Computed values

When the reaction SiH2Cl2* → SiHCl2* + H* on Si-terminated PtSi(011) (axes b < a < c) precovered with 3.8 CH3 per nm² (1.58 nm² cell) is calculated with RPBE//rev-vdW-DF2, the reverse reaction barrier with respect to separately adsorbed products is 1.50 eV, the energy of the activated complex relative to the reactant in the gas phase is 0.56 eV and the difference in gas-referenced transition-state energy between the covered and clean surfaces (covered − clean) is 0.00 eV.

When a Zn atom (bonded to 4 O; 2.24 Å from the defect) at an O vacancy (charge +2; the missing O was bonded to 1 In and 3 Zn; nearest metals Zn at 1.6 Å, Zn at 2.2 Å, Zn at 2.2 Å, In at 3.2 Å and In at 3.3 Å) in amorphous In-Zn-O with In:Zn = 1:2 is calculated with HSE06 on r2SCAN geometries (remark: such values missed their lab check; a learned potential made the glass; includes a lasting rearrangement of the glass), the C_Q(⁶⁷Zn) is 27.6 MHz.